Calculated properties

Calculations on Al6Zr24N12F (space group Amm2, No. 38) (NSP calculation) with r²SCAN yield an enthalpy of formation of -1.3 eV/atom.

With HSE, we obtain for Ca16N8ClF7 (space group P-1, No. 2) an enthalpy of formation of -2.0 eV/atom.

Calculations on Cu2CdGeSe3S (space group Cm) with r²SCAN yield an enthalpy of formation of -0.4 eV/atom.

With r²SCAN, we obtain for LaMnNi4 (space group P-6m2, No. 187) an enthalpy of formation of -0.2 eV/atom. Measurements on LaMnNi4 (P6/mmm) find a formation enthalpy of -133.9 kJ/mol (298 K).